First-principles data

Formula  System  Functional  Remark  Result
low-density a-InGaZnO4 (ρ = 5.53 g/cm³)  O atom (bonded to 1 In, 2 Ga and 1 Zn; 3.91 Å from the defect) at an O vacancy (charge 0; the missing O was bonded to 2 In and 1 Zn; nearest metals In at 1.6 Å, In at 1.9 Å, Zn at 3.4 Å, Zn at 3.4 Å and Zn at 3.5 Å)  LAK on r²SCAN geometries  such values missed their lab check; a learned potential made the glass  quadrupole coupling C_Q of ¹⁷O 3.43 MHz
amorphous phase of In-Ga-Zn-O with 4:2:3 cation stoichiometry  O atom (bonded to 2 In, 1 Ga and 1 Zn; 3.52 Å from the defect) at interstitial H (charge -1; as a hydroxyl; nearest metals Ga at 2.2 Å, Zn at 2.2 Å, Ga at 2.5 Å, Zn at 2.6 Å and In at 3.1 Å)  r²SCAN  such values missed their lab check; a learned potential made the glass; metals trap two of the electrons, and in HSE06 such forms are almost never as stable as charge +1; includes a lasting rearrangement of the glass  quadrupole coupling C_Q of ¹⁷O 2.59 MHz; field-gradient asymmetry η 0.69
amorphous phase of In-Ga-Zn-O with 2:1:1 cation stoichiometry  O atom (bonded to 1 In, 1 Ga and 1 Zn; 2.94 Å from the defect) at an O vacancy (charge 0; the missing O was bonded to 2 In and 2 Zn; nearest metals Zn at 1.6 Å, In at 1.9 Å, In at 2.2 Å, Zn at 2.4 Å and In at 3.5 Å)  LAK on r²SCAN geometries  such values missed their lab check; a learned potential made the glass  quadrupole coupling C_Q of ¹⁷O 4.44 MHz
amorphous phase of In-Ga-Zn-O with 2:1:2 cation stoichiometry  O atom (bonded to 3 In and 1 Zn; 2.96 Å from the defect) at interstitial H (charge -1; as H on metal; nearest metals In at 1.9 Å, In at 2.0 Å, Zn at 3.1 Å, Zn at 3.3 Å and Zn at 3.5 Å)  HSE06 on r²SCAN geometries  such values missed their lab check; a learned potential made the glass; usually not the lowest form at this charge; includes a lasting rearrangement of the glass; the sign means little, as η is near 1  quadrupole coupling C_Q of ¹⁷O 3.00 MHz
amorphous phase of In-Ga-Zn-O with 5:1:3 cation stoichiometry  O atom (bonded to 3 In and 1 Zn; 2.83 Å from the defect) at an O vacancy holding one H (charge +1; as H on metal; the missing O was bonded to 2 In, 1 Ga and 1 Zn; nearest metals In at 2.0 Å, In at 2.2 Å, Zn at 2.5 Å, Ga at 2.8 Å and Zn at 3.6 Å)  LAK on r²SCAN geometries  such values missed their lab check; a learned potential made the glass; the structure isn't a minimum in HSE06  quadrupole coupling C_Q of ¹⁷O 1.85 MHz
amorphous phase of In-Ga-Zn-O with 4:1:1 cation stoichiometry  O atom (bonded to 3 In and 1 Ga at 1.84 to 2.48 Å), quenched sample no. 3, free of defects  r²SCAN  such values missed their lab check; a learned potential made the glass; the sign means little, as η is near 1  quadrupole coupling C_Q of ¹⁷O 3.13 MHz; field-gradient asymmetry η 0.98
amorphous In-Ga-Zn oxide (In:Ga:Zn = 1:1:2)  O atom (bonded to 1 In and 2 Ga; 2.51 Å from the defect) at an O vacancy (charge 0; the missing O was bonded to 1 Ga and 2 Zn; nearest metals Ga at 1.5 Å, Zn at 1.6 Å, Zn at 1.7 Å, Zn at 3.2 Å and Ga at 3.3 Å)  HSE06 on r²SCAN geometries  such values missed their lab check; a learned potential made the glass  quadrupole coupling C_Q of ¹⁷O 5.07 MHz
amorphous phase of In-Ga-Zn-O with 5:1:6 cation stoichiometry  O atom (bonded to 2 In, 1 Ga and 1 Zn at 1.98 to 2.34 Å), quenched sample no. 3, free of defects  HSE06 on r²SCAN geometries  such values missed their lab check; a learned potential made the glass; the sign means little, as η is near 1  quadrupole coupling C_Q of ¹⁷O 3.10 MHz
amorphous indium-gallium oxide (1:2 In:Ga)  O atom (bonded to 1 In and 3 Ga at 1.87 to 2.29 Å), quenched sample no. 1, free of defects  r²SCAN with semicore states  such values missed their lab check; a learned potential made the glass  quadrupole coupling C_Q of ¹⁷O -2.92 MHz